| Compound | Symmetry | Case | Theory | Result |
|---|---|---|---|---|
| Mn₃Se₄ | #176 | in the ferromagnetic phase | DFT (r2SCAN) | net spin moment 1.86 μ_B/atom |
| TeP₂O₆F₂ | #147 | (0001) in-plane biaxial strain of +1% | r²SCAN+D3(BJ) | cell volume per atom 14.2 Å^3/atom |
| Si₅CSn₄ | #160 | - | PET-OMAD-S (machine-learned potential) | bulk modulus K 70 GPa |
| Ti₅Mo₄Al | #123 | - | BLYP | DOS within ~0.2 eV of E_F 1.332 states/eV per atom |